Simulation summary

Task: estimate the DFT (PBEsol) result for In2GaAsBi2 (Cm).
Answer: lowest optical phonon at the zone centre (negative if imaginary) 26.45 cm⁻¹

Q: What does DFT (PBEsol) give for CaCo2SiP (I4mm)?
A: The lowest optical phonon at the zone centre (negative if imaginary) is 213.9 cm⁻¹, the resistivity from phonons at 300 K (in the basal plane) is 20.93 μΩ cm, the resistivity from phonons at 300 K (along c) is 16.43 μΩ cm, the electron-phonon coupling constant λ is 0.222 and the electrons' mean free path at 300 K is 7.784 nm.

Q: What does DFT (r2SCAN) give for Cs3LuBrCl5 (P1)?
A: The lowest optical phonon at the zone centre (negative if imaginary) is 29.80 cm⁻¹, the mean electronic relative permittivity is 2.502 and the long-wavelength refractive index (mean over directions) is 1.582.

Task: estimate the BEEF-vdW result for Li3Ga (Fm-3m) (P = 3 GPa).
Answer: lowest optical phonon at the zone centre (negative if imaginary) 248.2 cm⁻¹

Task: estimate the SevenNet-0 (machine-learned potential) result for CdSiF6 (R-3).
Answer: lowest optical phonon at the zone centre (negative if imaginary) 97.65 cm⁻¹

Q: What does PET-MAD-S 1.6 (machine-learned potential) give for RbAlSi (P-6m2)?
A: The lowest optical phonon at the zone centre (negative if imaginary) is 87.65 cm⁻¹.

Task: estimate the DFT (r2SCAN) result for CsAcSeTe (R3m) (-0.8% uniaxial strain along [0001]).
Answer: lowest optical phonon at the zone centre (negative if imaginary) 48.87 cm⁻¹

Q: What does PET-MAD-S 1.6 (machine-learned potential) give for CrB-type TaB?
A: The lowest optical phonon at the zone centre (negative if imaginary) is 165.5 cm⁻¹.

Task: estimate the rVV10 result for BeSe (P4/nmm) (-0.5% axial strain in the [100] direction).
Answer: lowest optical phonon at the zone centre (negative if imaginary) 125.1 cm⁻¹

Task: estimate the DFT (r2SCAN) result for ordered Ga0.25Al0.75Sb0.25As0.75 (R3m) (-3.6% axial strain in the [1-100] direction).
Answer: lowest optical phonon at the zone centre (negative if imaginary) 45.81 cm⁻¹

Task: estimate the hybrid DFT (HSE06) result for Ba3TiS4O (R3m).
Answer: lowest optical phonon at the zone centre (negative if imaginary) 35.86 cm⁻¹

Task: estimate the DFT (r2SCAN) result for pyrite-type GeN2.
Answer: lowest optical phonon at the zone centre (negative if imaginary) 226.9 cm⁻¹, mean electronic relative permittivity 6.698, long-wavelength refractive index (mean over directions) 2.588 and birefringence (extraordinary less ordinary index) 0.000